Simulation summary

When a perfect crystal of hcp Ru (pulled normal to (21-30) at 0 K with the lateral lattice held and no shear, in its smallest cell, which allows no slip) is calculated with r2SCAN (remark: not checked against measurements), the ideal tensile strength (the highest normal stress) is 46.1 GPa.
When Sr on Hf's site next to interstitial Cu in monoclinic HfO2 (space group P21/c) (in its lowest form at each charge) is calculated with HSE06 (remark: not checked against measurements), the change in formation energy at a hydrostatic volume change of -1.5% (charge -1, Fermi level at the valence band top) is 330 meV, the change in formation energy at a hydrostatic volume change of +1.5% (charge -1, Fermi level at the valence band top) is -334 meV, the change in formation energy at -2% biaxial strain in the (001) plane (charge -1, Fermi level at the valence band top) is 837 meV, the change in formation energy at +2% biaxial strain in the (001) plane (charge -1, Fermi level at the valence band top) is -792 meV, the change in formation energy at -1% strain under uniaxial stress along [100] (charge -1, Fermi level at the valence band top) is 146 meV and the change in formation energy at +1% strain under uniaxial stress along [100] (charge -1, Fermi level at the valence band top) is -154 meV.
We ran r2SCAN+rVV10 on rescaled rev-vdW-DF2 geometries on interstitial oxygen just below the iridium (100) surface (1.7 O nm⁻², minimum-energy subsurface site no deeper than 2.15 Å) (remark: the same calculation in rev-vdW-DF2 missed its lab check on pure metals; the real surface reconstructs, unlike this one) and found that its absorption energy (O taken from gaseous H2O minus H2, negative if exothermic) is 3.69 eV and its energy relative to O on the surface is 3.27 eV.
When the surface reaction Si3H8(a) → SiH3SiH2SiH2(a) + H(a) on the Si termination of HfSi(210) (unit cell axes b < c < a) is calculated with harmonic transition-state theory on optB88-vdW//rev-vdW-DF2 (remark: the same calculation in rev-vdW-DF2 missed its lab check on barriers), the log10 of the reaction probability per collision from the gas (300 °C) is 0.0.
We ran r2SCAN on HSE06 geometries on the Ru_Ga defect in wurtzite GaN (space group P63mc, no. 186) (charge +2, spin 1/2, about Cs symmetry, nucleus: N with 1 Ru at 1.93 Å and 3 Ga at 2.02 to 2.03 Å, 1.93 Å from the atom with the most spin) and found that its quadrupole coupling eQVzz/h of ¹⁴N is 1.55 MHz and its net spin on the atom (in its Voronoi cell) is 0.062 electrons.
When the reaction NiH(tmeda)Cl* → Ni(tmeda)Cl* + H* on Al-terminated Ni2Al3(10-11) (tmeda: tetramethylethylenediamine) is calculated with optB88-vdW//rev-vdW-DF2 (remark: the same calculation in rev-vdW-DF2 missed its lab check), the activation barrier from the adsorbed reactant is 0.49 eV.
When the reaction In-O + CH3OH → In-OCH3 + H-O of one molecule with one In-O bond in amorphous In2O3 (at one 2.23 Å bond picked for a low transition state, with the attacked In bonded to 5 O, and the leaving O to 4 In at angles of 95°, 109° and 111° to the bond, in the product) is calculated with r2SCAN+rVV10 (remark: a learned potential made the glass; other bonds change too; the molecule falls apart with no barrier), the Bader charge of the attacked In is 1.91 e, the Bader charge of the leaving O is -1.32 e, the Bader charge of the molecule's O is -1.22 e and the Bader charge of the transferred H is 0.65 e.
We ran r2SCAN + one-dimensional multiphonon theory with HSE06 coupling on O_i-C_i in 4H-SiC (space group P63mc, no. 186) (spin-polarized, total moment 0 μB at charge state +2 and 1 μB at charge state +1) (remark: such values missed their lab check badly, and real capture can be far faster) and found that its direct multiphonon capture cross-section at 300 K (hole capture at charge +1) is 4.4e-19 cm².
We ran PBEsol ΔSCF on r2SCAN+rVV10 geometries on an O atom (in HO2; bonded to O, and to Si of the surface) of reacted O3 (split into OH (with H from the slab, on Si) and HO2 (with H from the slab, on Si)) on α-cristobalite SiO2(101) surface carrying 4.9 Si-H per nm² (0.61 nm⁻² coverage) (remark: its lab check passed, but had no case like this; other products may be lower; less sure, as electrons probably drifted into a level that the hole pulls down) and found that its core-level O 1s binding energy (from the vacuum level of the adsorbate-free surface, calibrated to one measured line) is 538.88 eV and its core-level O 1s binding-energy shift (relative to the substrate's own line) is 1.18 eV.
When AlN(0001) with 8.0 × 10¹⁴ HF/cm² adsorbed on an initial termination of 75% Al–OH and 25% Al–H2O (1.00 nm^2 surface supercell) is calculated with r2SCAN+rVV10 (remark: a rebuilt layer, which a real surface needn't reach; the polar slab has an unscreened field; the starting surface has a lower form), the mean Bader charge (added F bonded to 1 Al) is -0.88 e and the mean F-Al bond length (added F bonded to 1 Al) is 1.721 Å.
We ran harmonic transition-state theory on RPBE//rev-vdW-DF2 on the reaction AlH3(N(CH3)3)* → AlH3* + N(CH3)3* on Al-terminated Al3Ta(110) precovered with 15.1 F per nm² (cell cross-section 1.4 nm^2) (remark: the layer has a lower arrangement that the search missed; the surface itself rearranges; counts from the reactant's rearranged layer; the top may be too high, as its layer is in a higher form than the reactant's; the search may have missed a lower arrangement of the layer; may include a further rebuilding of the surface; any barrier to entering the layer is left out; only an estimate, as no saddle converged; may be too fast, as any rise to the separated fragments isn't counted) and found that its log10 of the reaction probability per collision from the gas (300 °C, if the layer doesn't block it) is -6.3.
When a Ga atom (bonded to 4 O; 3.55 Å from the defect) at an O vacancy (charge 0; the missing O was bonded to 3 Ga; nearest metals Ga at 1.4 Å, Ga at 1.7 Å, Ga at 2.3 Å, Ga at 3.3 Å and Ga at 3.4 Å) in Ga2O3 in the amorphous state is calculated with r2SCAN (remark: not checked against measurements; a learned potential made the glass; includes a lasting rearrangement of the glass; with the core hole its sign may differ), the initial-state Ga 1s binding-energy shift (relative to its element's mean in the defect-free film) is 0.14 eV and the initial-state Ga 1s binding-energy shift (relative to the same atom without the defect) is -0.28 eV.